r2SCAN+rVV10 gives a surface N atom (bonded to 5 Zr; level with the surface's top heavy atom; one of 13 alike) of pristine ZrN (100) facet a smallest bonded N–Zr distance of 2.29 angstrom and a longest N–Zr bond of 2.34 angstrom.